First-principles data

compound, space group, case, method, remark, net p-electron spin within the atom's projector augmented-wave sphere [electrons]
alpha-quartz GeO₂, -, "N–Al complex (N_{O}–Al_{Ge}), charge 0, spin 1, about C1 symmetry, nucleus: N with 1 Ge at 1.88 Å and 1 Al at 1.97 Å, part of the defect and with the most spin", hybrid DFT (HSE06), -, 1.185
HfO₂, "Pca2₁, #29", "vacancy–Mg complex (V_{O}–Mg_{Hf}), charge +1, spin 1/2, on the O site with 3 Hf at a mean 2.10 Å, about C1 symmetry, nucleus: O with 3 Hf at 2.04 to 2.23 Å, 2.56 Å from the atom with the most spin", hybrid DFT (HSE06), this charge is never the stable one; the electron may be partly the host's own, 0.074
baddeleyite (ZrO₂), -, "Hf–Ge complex (Hf_{Zr}–Ge_{Zr}), charge -1, spin 1/2, about C1 symmetry, nucleus: O with 1 Ge at 1.84 Å and 2 Zr at 2.10 to 2.18 Å, 1.84 Å from the atom with the most spin", hybrid DFT (HSE06), this charge is never the stable one, 0.063
θ-Al₂O₃, "C2/m, #12", "substitutional Mg impurity at the Al site (Mg_{Al}), charge +1, spin 1, on the Al site with 6 O at a mean 1.93 Å, about Cs symmetry, nucleus: O with 2 Al at 1.83 to 1.97 Å and 1 Mg at 2.11 Å, with the most spin, mean of 2 alike", hybrid DFT (HSE06), -, 0.648
zircon-type HfSiO₄, -, "Ti–Al complex (Ti_{Hf}–Al_{Si}), charge +2, spin 3/2, about C1 symmetry, nucleus: O with 1 Si at 1.66 Å and 1 Hf at 2.11 Å, 3.49 Å from the atom with the most spin", hybrid DFT (HSE06), -, 0.530
monoclinic Ga₂O₃, -, "substitutional Pd impurity at the Ga site (Pd_{Ga}), charge -1, spin 1, on the Ga site with 6 O at a mean 2.00 Å, about Cs symmetry, nucleus: O with 3 Ga at 1.84 to 2.03 Å and 1 Pd at 2.17 Å, 2.17 Å from the atom with the most spin, mean of 3 alike", hybrid DFT (HSE06), -, 0.069
B1 MgO, -, "Li–Ga complex (Li_{Mg}–Ga_{Mg}), charge -1, spin 1/2, about C2v symmetry, nucleus: O with 5 Mg at 2.02 to 2.10 Å, 2.34 Å from the atom with the most spin, mean of 2 alike", hybrid DFT (HSE06), this charge is never the stable one, 0.053
wurtzite ZnO, "P6₃mc, #186", "substitutional Ni impurity at the Zn site (Ni_{Zn}), charge 0, spin 1, about Cs symmetry, nucleus: O with 1 Ni at 1.97 Å and 3 Zn at 1.97 to 1.98 Å, 1.97 Å from the atom with the most spin", hybrid DFT (HSE06), -, 0.042
wurtzite AlN, P63mc, "Be on Al's site next to Zr on Al's site, charge +1, spin 1/2, about C1 symmetry, nucleus: Be with 3 N at 1.68 to 1.72 Å, part of the defect, 2.61 Å from the atom with the most spin", hybrid DFT (HSE06), -, -0.002
wurtzite GaN, P63mc, "Fe on Ga's site next to S on N's site, charge 0, spin 2, about Cs symmetry, nucleus: N with 4 Ga at 1.96 to 1.97 Å, 2.8 Å from the atom with the most spin", hybrid DFT (HSE06), -, 0.015
Si₂N₂O, "Cmc2₁, #36", "O–F complex (O_{N}–F_{O}), charge +1, spin 1/2, about C1 symmetry, nucleus: O with 2 Si at 1.60 to 1.63 Å, 3.78 Å from the atom with the most spin", hybrid DFT (HSE06), this charge is never the stable one, 0.002